DFT results

LDA predicts that a bilayer of boron phosphide on WSSe (S-W-Se from the bottom) in AbA Ab stacking (stacking order: bottom → top, anions: uppercase, in-plane lattices: strained to match) (remark: not checked against measurements) has a relative stacking energy (reference: AbA Bc) of 47.41 meV per unit cell, a van der Waals gap (distance between facing atomic planes) of 3.639 angstrom and a potential step (top vacuum minus bottom vacuum) of 742.7 mV.